[r2SCAN] FrIn(SO4)2 (space group C2/m, monoclinic): mean Bader charge (Fr) = 0.95 e, mean Bader charge (In) = 2.17 e, mean Bader charge (S) = 4.10 e, mean Bader charge (O) = -1.41 e
[r2SCAN] La2Pd4AuP3 (space group P-4m2, tetragonal): interband ε2 (3 eV) = 11, interband ε2 (5 eV) = 7.7
[r2SCAN+rVV10] La4AsP3 (space group Cmmm): colour CIELAB (L*) = 63, colour CIELAB (a*) = 3, colour CIELAB (b*) = 1, colour CIELAB (C*) = 3
[r2SCAN+rVV10] C14H12CdN4O5S2 (space group C2/c, monoclinic): shear modulus = 6.4 GPa, Young's modulus = 17.3 GPa, Poisson ratio = 0.34, density = 1.91 g/cm³, hydrostatic bulk modulus = 15.6 GPa, universal anisotropy index = 4.4